Relaxed structures from a DFT study of S on Ta's site in TaC (Fm-3m)

They can include metastable forms and reference structures, such as a clean host or a free molecule. Learned potentials proposed many of the starting structures, and made any amorphous part.

A periodic cell (C64STa63), relaxed in PBEsol:
128
Lattice="0 8.8778 8.8778 8.8778 0 8.8778 8.8778 8.8778 0" pbc="T T T"
Ta 2.195 0 2.197
C 2.215 2.217 2.217
C 4.437 4.44 2.216
C 6.66 6.662 2.217
Ta 8.877 6.682 2.197
Ta 6.671 8.877 2.239
C 8.873 8.882 2.188
Ta 8.877 11.084 2.239
Ta 4.441 0.002 4.443
C 4.433 2.22 4.435
Ta 6.655 2.222 4.447
C 2.214 4.44 4.439
Ta 4.436 4.441 4.438
C 6.657 4.444 4.435
Ta 8.875 4.436 4.443
C 4.437 6.663 4.439
Ta 6.662 6.665 4.432
C 8.876 6.666 4.438
Ta 11.089 6.666 4.435
Ta 8.873 8.882 4.449
C 11.089 8.879 4.438
Ta 11.09 11.093 4.432
C 6.659 8.88 4.454
C 8.875 11.096 4.454
Ta 8.88 2.269 6.609
Ta 15.486 8.875 6.61
Ta 4.446 2.222 6.657
C 6.661 2.216 6.663
C 4.433 4.444 6.659
Ta 6.655 4.431 6.657
Ta 11.093 4.434 6.66
C 8.874 4.456 6.663
C 2.215 6.662 6.662
Ta 4.431 6.665 6.663
C 6.652 6.655 6.653
Ta 8.876 6.658 6.664
C 11.101 6.654 6.655
Ta 13.321 6.662 6.66
Ta 2.238 8.877 6.673
C 4.453 8.88 6.661
Ta 6.67 8.881 6.671
C 8.884 8.871 6.666
Ta 11.097 8.879 6.664
C 13.299 8.881 6.663
C 6.65 11.105 6.652
Ta 8.874 11.085 6.671
C 11.1 11.103 6.653
C 8.875 13.302 6.661
Ta 11.09 13.324 6.663
Ta 8.878 15.517 6.673
S 8.683 0.194 8.684
C 8.861 2.01 8.863
Ta 4.441 4.436 8.877
Ta 8.875 4.426 8.876
C 11.085 4.434 8.877
Ta 13.306 4.449 8.876
C 6.661 4.456 8.876
C 8.884 6.638 8.885
Ta 2.195 6.682 8.878
C 4.437 6.666 8.878
Ta 6.663 6.658 8.878
Ta 11.101 6.654 8.879
C 13.321 6.67 8.877
C 2.186 8.882 8.875
Ta 4.448 8.882 8.874
C 6.665 8.871 8.886
Ta 8.875 8.88 8.876
C 11.117 8.871 8.885
Ta 13.329 8.88 8.876
C 15.745 8.894 8.863
Ta 2.238 11.084 8.879
C 4.453 11.096 8.877
Ta 6.67 11.085 8.876
C 8.884 11.09 8.886
Ta 11.097 11.092 8.878
C 13.299 11.094 8.876
Ta 15.486 11.147 8.882
C 6.659 13.302 8.877
Ta 8.873 13.307 8.874
C 11.089 13.318 8.878
Ta 6.671 15.517 8.879
C 8.873 15.568 8.875
C 8.875 4.434 11.087
Ta 11.091 4.434 11.093
Ta 4.434 6.666 11.091
C 6.653 6.654 11.103
Ta 8.877 6.654 11.103
C 11.101 6.654 11.103
Ta 13.321 6.664 11.093
C 4.437 8.879 11.091
Ta 6.663 8.879 11.099
C 8.884 8.871 11.118
Ta 11.101 8.878 11.103
C 13.321 8.88 11.087
Ta 4.431 11.093 11.091
C 6.652 11.103 11.102
Ta 8.876 11.092 11.099
C 11.101 11.102 11.103
Ta 13.321 11.097 11.094
C 15.537 11.096 11.095
Ta 6.662 13.324 11.091
C 8.876 13.318 11.091
Ta 11.089 13.321 11.091
C 13.313 13.32 11.095
Ta 15.536 13.312 11.094
C 11.092 15.541 11.094
Ta 8.875 4.449 13.308
C 8.875 6.67 13.322
Ta 11.091 6.664 13.322
C 6.661 8.881 13.3
Ta 8.875 8.88 13.331
C 11.085 8.88 13.322
Ta 13.306 8.88 13.308
C 8.874 11.094 13.3
Ta 11.093 11.097 13.323
C 13.316 11.098 13.317
Ta 15.538 11.095 13.308
C 11.093 13.32 13.314
Ta 13.314 13.319 13.316
C 15.535 13.317 13.317
C 13.313 15.539 13.314
Ta 15.536 15.54 13.322
C 11.093 11.096 15.538
Ta 13.306 11.095 15.54
C 13.316 13.317 15.537
Ta 15.538 13.327 15.54
C 15.537 15.54 15.538
C 8.861 8.894 15.746
